First-principles data

Q: What does HSE06 give for AuAsS [P21/c]?
A: The calculated minimum direct band gap is 0.58 eV.

Q: What does HSE06 give for orthorhombic zinc silicon nitride [Pna21]?
A: The calculated minimum direct band gap is 5.16 eV.

Q: What does r2SCAN+U give for CrVO3 [R-3]?
A: The calculated minimum direct band gap is 1.25 eV.

Q: What does HSE06 give for BeB2C2 [Pmmn]?
A: The calculated minimum direct band gap is 1.68 eV.